r2SCAN+rVV10 gives a neutral H interstitial in Ni6AuCu2Sn3 (I4/mmm) (24-atom cell) an average DOS within approximately ±0.4 eV of the Fermi level of 0.491 states/eV per atom. HSE06 gives nitrogen at the oxygen position in cubic rhenium trioxide (x_N = 8.33%) an average DOS within approximately ±0.4 eV of the Fermi level of 0.161 states/eV per atom. rev-vdW-DF2 predicts that Ni₂CoMoSi₅ (#119) has an average DOS within approximately ±0.4 eV of the Fermi level of 0.454 states/eV per atom. r²SCAN predicts that silicon at the carbon position in Mo₅Ge₃C (#193) (1 in every 4 substituted) has an average DOS within approximately ±0.4 eV of the Fermi level of 0.752 states/eV per atom. HSE06 predicts that GaRh₂Ir₄Mo (#123) has an average DOS within approximately ±0.4 eV of the Fermi level of 0.402 states/eV per atom, an arithmetic mean of the Voigt and Reuss shear moduli of 186.0 GPa, a Hill Young's modulus E_H of 468.0 GPa, an elastic constant C11 of 596.0 GPa, an elastic constant C12 of 128.5 GPa and an elastic constant C13 of 234.7 GPa. MS0 gives zirconium at the platinum position (site 2 of 2) in D022 Pt₃V (#139) (1 in every 27 substituted) an average DOS within approximately ±0.4 eV of the Fermi level of 0.769 states/eV per atom, a spin polarisation in the vicinity of the Fermi level of 32.91 %, a net μ_spin per cell of 11.28 Bohr magnetons and a largest atomic spin magnetic moment of 1.457 Bohr magnetons. PBEsol predicts that FeYC (#131) has an average DOS within approximately ±0.4 eV of the Fermi level of 0.764 states/eV per atom, a spin polarisation in the vicinity of the Fermi level of -32.76 % and a largest atomic spin magnetic moment of 1.213 Bohr magnetons. PBEsol predicts that hafnium at the tungsten position (site 2 of 2) in Pt₃Mo₇W₂ (#6) (1 in every 4 substituted) has an average DOS within approximately ±0.4 eV of the Fermi level of 0.862 states/eV per atom.